Calculated properties

According to r2SCAN+rVV10, a sheet of CdSn5O6 (+1.6% biaxial strain in its plane) (remark: doubtful) has an IP of 5.1 eV.
According to PBEsol, a nanosheet of InSbGeTe4 (remark: doubtful) has an IP of 4.8 eV.
According to HSE06, a nanosheet of HfZrTi2Se8 has an IP of 5.8 eV.
At the r2SCAN level, a nanosheet of GeSb2Te4 (uniaxially strained by -2% along a shortest lattice vector) (remark: doubtful) shows an IP of 5.0 eV.
At the HSE06 level, a sheet of CrAsS4 (on the lattice of CrPS4) shows an IP of 6.6 eV.
According to LDA, a nanosheet of In3GaTe4 (uniaxially strained by +1.5% along a shortest lattice vector) has an IP of 5.6 eV.
According to rev-vdW-DF2, a sheet of AlSe (-2% biaxial strain in its plane) has an IP of 6.2 eV.
At the r2SCAN+rVV10 level, a nanosheet of GeSbGaTe4 (remark: doubtful) shows an IP of 4.7 eV.
At the HSE12s level, a nanosheet of WMoO6 (remark: doubtful) shows an IP of 9.6 eV.
According to r2SCAN, a nanosheet of As5P (remark: doubtful: it relaxed to a cell whose proportions differ from the given one's by over 8%) has an IP of 4.8 eV.
According to LDA+SOC, a sheet of HfSSe has an IP of 5.8 eV.
At the rev-vdW-DF2 level, a nanosheet of WMo2S6 shows an IP of 6.0 eV.
According to rev-vdW-DF2, a nanosheet of As2Se3 (biaxial in-plane strain ε = +1.2%) has an IP of 5.3 eV.
According to rev-vdW-DF2, a nanosheet of TiS2 (lattice fixed to that of HfS2) has an IP of 6.5 eV.
At the r2SCAN level, a nanosheet of Sb2S3 (uniaxially strained by +0.8% along a shortest lattice vector) shows an IP of 5.7 eV.
According to LDA+U, a nanosheet of WCrO6 (remark: doubtful) has an IP of 9.2 eV.